DFT results

With DFT-r2SCAN, we obtain for diffusion of chlorine along the Σ5 (310)[001] symmetrical tilt grain boundary in body-centered cubic molybdenum (remark: this method missed its lab check) a barrier to chlorine migration by an interstitial or interstitialcy mechanism along [001] of 1.02 eV and a barrier to chlorine migration by an interstitial or interstitialcy mechanism along [1-30] of 1.02 eV.